1. baddeleyite (zirconium oxide), substitutional Nb impurity at the Zr site adjacent to a substitutional C impurity at the O site (Nb_Zr–C_O), charge -1, on the O site with 4 Zr at 2.15 to 2.27 Å, atom: O with 2 Zr at 2.02 to 2.04 Å and 1 Nb at 2.28 Å, 2.3 Å from the defect: r2SCAN ground-state Bader charge of O -1.29 e, defect-induced change in the Bader charge on oxygen 0.01 e
2. pristine (-111) facet of m-HfO2, surface O atom (bonded to H and 2 Hf; donating an H bond to I; 0.1 Å above the adsorbate-free surface's top heavy atom) beside reacted HI (split into I (on Hf) and H (on O)), adsorbate coverage of 0.76 per nm²: r2SCAN on r2SCAN+rVV10 geometries (remark: other products may be lower) ground-state Bader charge of O -1.32 e, Bader charge on O in the core-hole state, including the charge of the hole -0.83 e
3. sapphire (aluminium oxide), substitutional Ge impurity at the Al site adjacent to a substitutional Ga impurity at the Al site (Ge_Al–Ga_Al), charge +1, atom: O with 2 Al at 1.87 to 1.89 Å, 1 Ge at 1.95 Å and 1 Ga at 2.10 Å, 2.0 Å from the defect: r2SCAN ground-state Bader charge of O -1.51 e, defect-induced change in the Bader charge on oxygen 0.17 e
4. β-gallia (C2/m), Ga monovacancy adjacent to a substitutional Zr impurity at the Ga site (V_Ga–Zr_Ga), charge -2, on the Ga site with 4 O at 1.84 to 1.87 Å, atom: O with 2 Ga at 1.96 Å and 1 Zr at 2.05 Å, 2.0 Å from the defect: r2SCAN ground-state Bader charge of O -1.31 e, defect-induced change in the Bader charge on oxygen -0.01 e
5. tetragonal strontium titanium oxide, substitutional Re impurity at the Ti site (Re_Ti), charge +3, atom: O with 1 Re at 1.87 Å, 1 Ti at 2.13 Å and 4 Sr at 2.75 to 2.93 Å, 1.9 Å from the defect: r2SCAN ground-state Bader charge of O -1.16 e, defect-induced change in the Bader charge on oxygen 0.15 e
6. (101) surface of α-cristobalite SiO2 with a single-silanol density of 4.9 nm⁻², O atom (in C7H9O3Ru; bonded to O and C; one of 2 alike) of the adsorbed product of the step O-Ru(EtCp)* + O3 → O-Ru(EtCpO3)* (earlier: Ru(EtCp)(dmpd) binds at O-H and loses dmpd as Hdmpd; dmpd = 2,4-dimethylpentadienyl), adsorbate coverage of 0.61 per nm²: r2SCAN on r2SCAN+rVV10 geometries (remark: the product may have lower forms; less sure, as electrons probably drifted into a level that the hole pulls down) Bader charge on O in the core-hole state, including the charge of the hole -0.29 e, gain in QTAIM electron population of the adsorbate due to the core hole (exaggerates the charge transfer) 0.13